1. SnAs in R3m, free-standing 2D crystal, 2 layers thick: HSE06+D3(BJ) electron affinity 4.19 eV
2. Cd3Hg2S4Te in Imm2, (100) surface, 8.5 Å film: vdW-DF2 (remark: doubtful: it includes the strain energy of another functional's geometry) surface energy 0.32 J/m²
3. La2TiZnBiAsO2 in I2_12_12_1: PBEsol formation energy -1.80 eV per atom
4. BaAu4As2(100) surface in C2/m, film 4.0 angstroms in thickness: PBEsol work function 4.26 eV
5. AuCu5AgIn2 in Cm: r2SCAN bulk modulus 124 GPa
6. Y2S3 in Pnma, As atom occupying a S lattice site (5-fold site), doped with 4.17% arsenic: r²SCAN+D3(BJ)-ATM net spin moment of the cell 1 μB, largest spin moment on one atom 0.452 μB
7. Ba5Bi2O2 in C2/m, (110) surface, 10.3 Å film: HSE12 electron affinity 2.49 eV
8. Pt2Ge in P31m, Ir atom occupying a Ge lattice site (site 1 of 2), substitution level 1/9: HSE06 density of states within about 0.4 eV of the Fermi level 0.358 states/eV per atom